[LDA on r²SCAN geometries] InAs (space group P6_3mc, #186), extrinsic stacking fault (ESF) on (0001) (remark: not checked against measurements): fault energy = -53.4 mJ/m²
[optB88-vdW//r²SCAN+rVV10] OH/H-terminated Si(100)-(2×1) (one of each per dimer, all OH on the same side of the dimer row), reaction O-H* + MoO2Cl2 → O-MoO2Cl* + HCl, 1.18 nm² cell (remark: not checked against measurements): reaction energy (from the separated reactants to the adsorbed products) = -0.40 eV, reaction energy (from the separated reactants to the separated products) = -0.27 eV, desorption energy of the gaseous product = 0.14 eV
[PBEsol ΔSCF on r²SCAN+rVV10 geometries] amorphous InGaZnO4 with 6.9 OH per nm², surface O atom (bonded to 2 Zn, and to Ti of the adsorbate; 0.3 Å below the adsorbate-free surface's top heavy atom) beside intact adsorbed TiCl4, coverage 0.86 per nm² (remark: its lab check passed, but had no case like this; one small patch, and a learned potential made the glass; the surface is metastable, as it has a lower form; a bond of the surface opens): core-level O 1s binding energy (from the vacuum level of the adsorbate-free surface, calibrated to one measured line) = 535.85 eV, core-level O 1s binding-energy shift (relative to the substrate's own line) = 1.21 eV
[harmonic transition-state theory on optB88-vdW//rev-vdW-DF2] loss of one H atom from adsorbed CH2 to the Al/Ir-terminated IrAl(110) surface, leaving CH* and H* (remark: the same calculation in rev-vdW-DF2 missed its lab check on barriers): log10 of the forward rate constant in s⁻¹ (200 °C) = 7.9, log10 of the forward rate constant in s⁻¹ (300 °C) = 8.8, log10 of the forward rate constant in s⁻¹ (400 °C) = 9.5, log10 of the backward rate constant in s⁻¹ (300 °C, per site at unit coverages) = 6.1